Simulation summary

When H interstitial in amorphous InGaZnO4 (cooling rate 3 K/ps) (168-atom sample no. 5) is calculated with r2SCAN + transition-state theory (remark: a learned potential made the glass; the activation energy is too high, to judge by measurements), the lg(D / cm² s⁻¹) at 100 °C for q = +1 is -15.5, the lg(D / cm² s⁻¹) at 200 °C for q = +1 is -12.6, the lg(D / cm² s⁻¹) at 300 °C for q = +1 is -10.7 and the lg(D / cm² s⁻¹) at 400 °C for q = +1 is -9.4.